| Crystal | Space group | System | Theory | Remark | Result |
|---|---|---|---|---|---|
| InCdBiBr6 | P312 | - | r2SCAN+SOC | - | directionally averaged hole effective mass (harmonic mean) 0.670 m0 |
| LiCO$_{3}$ | R$\bar{3}$c | - | r²SCAN | - | density of states N(E) averaged over approximately E$_{F}$ ± 0.2 eV 0.584 states/eV per atom |
| Si$_{3}$GeC$_{6}$ | Cm | +1.5% biaxial strain in the (100) plane, other dimensions held | PET-MAD-S 1.6 (machine-learned potential) | - | lowest zone-center optical phonon frequency (negative if imaginary) 181.0 cm-1 |
| Mg$_{3}$ZnO$_{4}$ | Pmm2 | - | mBJ | - | computed direct gap E$_{g}$,dir 4.849 eV |
| Ba$_{2}$CaNbO$_{6}$ | C2/m | -4.5% uniaxial strain along [100] | PET-MAD-S 1.6 (machine-learned potential) | - | lowest zone-center optical phonon frequency (negative if imaginary) 30.91 cm-1 |
| Ag$_{2}$CuGeTe$_{4}$ | I$\bar{4}$2m | - | PBEsol | - | E$_{form}$ 0.0 eV atom⁻¹ |
| Cd2Zn2S3Te | P3m1 | - | PET-OMAD-S (machine-learned potential) | - | E$_{form}$ -0.6 eV atom⁻¹ |
| CdIn2SnN4 | I-42m | - | TASK | doubtful: the gap is so narrow that the bands may be inverted | effective mass of electrons 0.04 m0 |
| SrMg$_{2}$Zr$_{2}$O$_{7}$ | Imm2 | on the lattice of SrMg2Ti2O7 | DD-RSH-CAM | - | computed direct gap E$_{g}$,dir 7.217 eV |
| SrCaAg2P2 | P-3m1 | - | r²SCAN | - | average volume per atom 22 Å³ per atom |
| MgCdSSe | R3m | -0.75% biaxial strain in the (0001) plane | PBEsol | - | E$_{strain}$ 0.945 meV/atom; average in-plane normal stress (+ tensile, − compressive) -0.699 GPa |
| MgPtZnIn | F$\bar{4}$3m | - | PBEsol | - | lowest zone-center optical phonon frequency (negative if imaginary) 75.58 cm-1 |
| BaMg2P2 | I4/mmm | - | LDA | - | E$_{form}$ -1.0 eV atom⁻¹ |
| Hf$_{4}$ZnGaC$_{2}$ | P$\bar{6}$m2 | - | PBEsol | - | density of states N(E) averaged over approximately E$_{F}$ ± 0.2 eV 0.515 states/eV per atom; Hill shear modulus 82.28 GPa; VRH-averaged elastic modulus E 206.5 GPa; second-order elastic constant C$_{11}$ 292.3 GPa; second-order elastic constant C$_{12}$ 86.19 GPa; second-order elastic constant C$_{13}$ 68.59 GPa |
| LuZrTi$_{2}$P$_{2}$ | I4mm | +1.5% biaxial strain in the (001) plane | MACE-MPA-0 (machine-learned potential) | - | E$_{strain}$ 6.535 meV/atom; average in-plane normal stress (+ tensile, − compressive) 3.917 GPa |
| Cs$_{2}$BaCd$_{2}$Se$_{4}$ | C2/m | +1.2% uniaxial strain along [100] | LDA | - | computed E$_{gap}$ 1.2 eV |
| Li$_{6}$S$_{2}$Se | I4/mmm | -1.5% biaxial strain in the (001) plane | optB88-vdW | - | computed direct gap E$_{g}$,dir 3.510 eV |
| CaAg3Ga2 | Cmmm | -2% biaxial strain in the (001) plane | PBEsol | doubtful | E$_{strain}$ 7.176 meV/atom |
| MgMoO$_{4}$ | P2$_{1}$/c | - | HISS | without LO-TO splitting | highest Γ-point phonon frequency 1072 cm-1 |
| V$_{2}$NbMo | P4/mmm | - | PBEsol | without LO-TO splitting | highest Γ-point phonon frequency 283 cm-1 |
| RaSrBr4 | R-3m | +3% biaxial strain in the (0001) plane, other dimensions held | PBEsol | - | static dielectric constant 11 |
| AuGeTe$_{4}$ | C2/m | +2.4% biaxial strain in the (010) plane, other dimensions held | r²SCAN | - | lowest zone-center optical phonon frequency (negative if imaginary) -64.33 cm-1 |
| Zn$_{3}$InAlS$_{6}$ | R3m | on the lattice of Zn3GaAlS6 | r2SCAN+D3(BJ) | - | lowest zone-center optical phonon frequency (negative if imaginary) 34.64 cm-1 |
| Zn$_{2}$Sn$_{2}$As$_{3}$Sb | C2 | -2.4% biaxial strain in the (001) plane, other dimensions held | SG4 | - | E$_{strain}$ 13.78 meV/atom; average in-plane normal stress (+ tensile, − compressive) -3.582 GPa |